Computed values

formula	system	method	remark	result
amorphous In-Ga-Zn oxide (In:Ga:Zn = 1:1:2)	Zn atom (neighbours O at 1.90 and 1.95 Å; nearest metal Ga at 2.82 Å; 1.78 Å from the defect) at an O vacancy with one H 3.4 Å away (charge 0; as H on metal; the missing O was bonded to 1 Ga and 3 Zn; the metals nearest to the vacant site are Zn at 1.8 Å, Ga at 1.8 Å, Zn at 2.9 Å, Zn at 3.4 Å and Zn at 3.4 Å)	DFT (r2SCAN)	a learned potential made the glass; this form is never the stable one in HSE06	s-orbital spin population in the atom's PAW sphere 0.058 electrons; p-orbital spin population in the atom's PAW sphere 0.056 electrons; l = 2 spin population in the atom's PAW augmentation sphere 0.015 electrons
InGaZnO4 (amorphous, low density, 5.24 g/cm³)	H atom (neighbours Ga at 1.67 Å (which has 3 O), Ga at 1.90 Å (2 O); nearest O at 2.66 and 2.75 Å) at an O vacancy holding one H (charge 0; as H on metal; the missing O was bonded to 2 Ga and 1 Zn; nearest metals Ga at 2.1 Å, Ga at 2.5 Å, Zn at 2.7 Å, Ga at 3.4 Å and In at 3.4 Å)	LAK on r2SCAN geometries	a learned potential made the glass; this form is never the stable one in HSE06	s-orbital spin population in the atom's PAW sphere 0.011 electrons
amorphous Ga-Zn oxide (Ga:Zn = 1:5)	Zn atom (neighbours O at 2.00, 2.00, 2.03 and 2.08 Å; nearest metal Zn at 2.91 Å; 3.36 Å from the defect) at an O vacancy holding one H (charge 0; as H on metal; the missing O was bonded to 2 Ga and 1 Zn; nearest metals Ga at 1.7 Å, Zn at 2.0 Å, Ga at 2.9 Å, Zn at 3.0 Å and Zn at 3.3 Å)	DFT (r2SCAN)	a learned potential made the glass; it may ionize in a larger cell; this form is never the stable one in HSE06	s-orbital spin population in the atom's PAW sphere 0.010 electrons; p-orbital spin population in the atom's PAW sphere 0.008 electrons; l = 2 spin population in the atom's PAW augmentation sphere 0.011 electrons
gallium zinc oxide (amorphous, 1 Ga per 1 Zn)	Zn atom (neighbours O at 1.93, 2.02 and 2.02 Å; nearest metal Zn at 2.65 Å; 1.85 Å from the defect) at an O vacancy holding one H (charge 0; as H on metal; the missing O was bonded to 1 Ga and 3 Zn; nearest metals Zn at 1.8 Å, Ga at 1.9 Å, Zn at 1.9 Å, Zn at 2.0 Å and Zn at 3.7 Å)	DFT (r2SCAN)	a learned potential made the glass; it may ionize in a larger cell; this form is never the stable one in HSE06	s-orbital spin population in the atom's PAW sphere 0.079 electrons; p-orbital spin population in the atom's PAW sphere 0.063 electrons; l = 2 spin population in the atom's PAW augmentation sphere 0.004 electrons
indium zinc oxide (amorphous, 1 In per 1 Zn)	O atom (neighbours Zn at 2.00 Å (which has 4 O), In at 2.12 Å (6 O), In at 2.13 Å (3 O), In at 2.25 Å (6 O); 3.93 Å from the defect) at an O vacancy holding one H (charge 0; as H on metal; the missing O was bonded to 2 In and 1 Zn; nearest metals Zn at 1.9 Å, In at 2.1 Å, In at 2.9 Å, In at 3.2 Å and In at 3.4 Å)	DFT (r2SCAN)	a learned potential made the glass; it may ionize in a larger cell; this form is never the stable one in HSE06	s-orbital spin population in the atom's PAW sphere 0.005 electrons; p-orbital spin population in the atom's PAW sphere 0.041 electrons
amorphous indium gallium zinc oxide with an atomic ratio of In:Ga:Zn = 1:1:4	Ga atom (neighbours O at 1.82, 1.84 and 1.88 Å; nearest metal Zn at 2.64 Å; 2.6 Å from the defect) with the most spin in its sphere at an O vacancy holding one H (charge 0; as H on metal; the missing O was bonded to 2 Ga and 2 Zn; nearest metals Ga at 1.8 Å, Zn at 1.8 Å, Zn at 2.5 Å, Ga at 2.6 Å and Zn at 3.3 Å)	DFT (r2SCAN)	a learned potential made the glass; it may ionize in a larger cell; this form is never the stable one in HSE06	s-orbital spin population in the atom's PAW sphere 0.074 electrons; p-orbital spin population in the atom's PAW sphere 0.087 electrons; l = 2 spin population in the atom's PAW augmentation sphere 0.015 electrons
indium gallium oxide (amorphous, 1 In per 2 Ga)	In atom (neighbours O at 2.12, 2.13, 2.15, 2.15, 2.31 and 2.33 Å; nearest metal Ga at 3.11 Å; 4.89 Å from the defect) at an O vacancy (charge +1; the missing O was bonded to 1 In and 2 Ga; nearest metals Ga at 1.6 Å, In at 1.8 Å, Ga at 2.6 Å, Ga at 3.3 Å and In at 3.4 Å)	LAK on r2SCAN geometries	a learned potential made the glass; this form is never the stable one in HSE06	s-orbital spin population in the atom's PAW sphere 0.001 electrons; p-orbital spin population in the atom's PAW sphere 0.001 electrons; l = 2 spin population in the atom's PAW augmentation sphere 0.001 electrons
amorphous indium gallium zinc oxide with an atomic ratio of In:Ga:Zn = 1:4:1	In atom (neighbours O at 2.06, 2.11, 2.15, 2.16 and 2.25 Å; nearest metal Zn at 3.07 Å; 4.35 Å from the defect) at an O vacancy with one H 3.7 Å away (charge 0; as H on metal; the missing O was bonded to 3 Ga; the metals nearest to the vacant site are Ga at 1.5 Å, Zn at 2.1 Å, Ga at 2.6 Å, Ga at 3.1 Å and In at 4.0 Å)	HSE06 on r2SCAN geometries	a learned potential made the glass; this form is never the stable one in HSE06	s-orbital spin population in the atom's PAW sphere 0.002 electrons; p-orbital spin population in the atom's PAW sphere 0.001 electrons; l = 2 spin population in the atom's PAW augmentation sphere 0.001 electrons
amorphous indium gallium zinc oxide with an atomic ratio of In:Ga:Zn = 2:3:1	In atom (neighbours O at 2.07, 2.12 and 2.16 Å; H at 1.97 Å; nearest metal Ga at 2.99 Å; 1.79 Å from the defect) at an O vacancy with one H 2.3 Å away (charge 0; as H on metal; the missing O was bonded to 2 In and 1 Ga; the metals nearest to the vacant site are Ga at 1.7 Å, In at 1.8 Å, In at 2.5 Å, Ga at 2.9 Å and Zn at 3.1 Å)	LAK on r2SCAN geometries	a learned potential made the glass; this form is never the stable one in HSE06	s-orbital spin population in the atom's PAW sphere 0.043 electrons; p-orbital spin population in the atom's PAW sphere 0.040 electrons; l = 2 spin population in the atom's PAW augmentation sphere 0.011 electrons
gallium zinc oxide (amorphous, 5 Ga per 1 Zn)	Ga atom (neighbours O at 1.87, 1.94, 1.98 and 2.08 Å; H at 1.65 Å; nearest metal Ga at 2.98 Å; 1.65 Å from the defect) at an O vacancy holding one H (charge 0; as H on metal; the missing O was bonded to 3 Ga; nearest metals Ga at 1.8 Å, Ga at 1.9 Å, Ga at 2.5 Å, Ga at 3.0 Å and Zn at 3.0 Å)	DFT (r2SCAN)	a learned potential made the glass; this form is never the stable one in HSE06	s-orbital spin population in the atom's PAW sphere 0.023 electrons; p-orbital spin population in the atom's PAW sphere 0.021 electrons; l = 2 spin population in the atom's PAW augmentation sphere 0.005 electrons
gallium zinc oxide (amorphous, 2 Ga per 1 Zn)	O atom (neighbours Ga at 1.86 Å (which has 4 O), Ga at 1.89 Å (5 O), Ga at 1.99 Å (4 O); 2.48 Å from the defect) at an O vacancy (charge +1; the missing O was bonded to 2 Ga and 1 Zn; nearest metals Ga at 1.6 Å, Zn at 1.8 Å, Ga at 3.1 Å, Zn at 3.3 Å and Ga at 3.5 Å)	HSE06 on r2SCAN geometries	a learned potential made the glass; this form is never the stable one in HSE06	s-orbital spin population in the atom's PAW sphere 0.015 electrons; p-orbital spin population in the atom's PAW sphere 0.075 electrons